eight-layer shifted hexagonal perovskite Ba8CoNb6O24 / r2SCAN+U shifted to the HSE06 gap / real part of the refractive index at 589 nm with the electric field perpendicular to c: 2.25 / refractive index n in the crystallographic c direction at λ = 589 nm: 2.17
rhombohedral Be2F8PbRb2 in No. 166 / r2SCAN shifted to the HSE06 gap / real part of the refractive index at 589 nm with the electric field perpendicular to c: 1.54 / refractive index n in the crystallographic c direction at λ = 589 nm: 1.55
orthorhombic Au5Ga2La in No. 71 / r2SCAN meta-GGA / mean atoms-in-molecules (AIM) charge on La: 1.75 e / mean atoms-in-molecules (AIM) charge on Au: -0.57 e / mean atoms-in-molecules (AIM) charge on Ga: 0.55 e
Mn3Al9Ge in P63/mmc / r2SCAN meta-GGA / average volume per atom: 14.7 Å³ per atom
ScTaNb4 in P-1 / r2SCAN meta-GGA / shear modulus G: 33.4 GPa / Young's modulus of elasticity: 92.8 GPa / Poisson's ratio: 0.39 / ρ: 8.79 g cm⁻³ / bulk modulus (K): 141 GPa / A^U: 1.1
orthorhombic GeHoSn in No. 63 / r2SCAN meta-GGA / volume-specific absorption cross-section σ_abs/V of a small sphere in H₂O (400–700 nm): 15 μm²/μm³ / volume-specific absorption cross-section σ_abs/V of a small sphere in H₂O (700–1350 nm): 5.5 μm²/μm³
monoclinic Ca3CoO6Rh in No. 15 / r2SCAN+U / mean atoms-in-molecules (AIM) charge on Ca: 1.59 e / mean atoms-in-molecules (AIM) charge on Co: 1.34 e / mean atoms-in-molecules (AIM) charge on Rh: 1.48 e / mean atoms-in-molecules (AIM) charge on O: -1.26 e
C4H18Cl4CoN8O4 in P21/c / r2SCAN+rVV10 / electron DOS effective mass: 21 mₑ / Nc at room temperature: 2.5e+21 cm^-3 / energy difference from the first conduction band to the next with the same spin: 0.00 eV / density-of-states mass md* for holes: 20 mₑ / valence band effective density of states Nv at room temperature: 2.3e+21 cm^-3 / ΔE to next VB (same spin): 0.00 eV